DFT results

wurtzite ZnO (P63mc), Te on O's site, charge +1, spin 1/2, about C1 symmetry, nucleus: Zn with 3 O at 1.94 to 1.95 Å and 1 Te at 2.64 Å, 2.64 Å from the atom with the most spin by PBEsol on HSE06 geometries (remark: the isotropic part lacks core polarization) => a_iso(⁶⁷Zn) -16.5 MHz, axial hyperfine parameter b(⁶⁷Zn) (where A∥ = a + 2b) 5.42 MHz